First-principles data

When monoclinic Ba2O6SrW (C2/m, No. 12) is calculated with revM06, the calculated electronic band gap is 6.29 eV.

We ran DFT-r2SCAN on rhombohedral ordered RhPSe0.75S0.25 (R3, No. 146) and found that its heat of formation is -0.76 eV atom⁻¹.